Calculated properties

rhombohedral ordered Cd0.4Zn0.6S0.4Te0.6 (R3m, No. 160) / N12 / formation energy: -0.43 eV/atom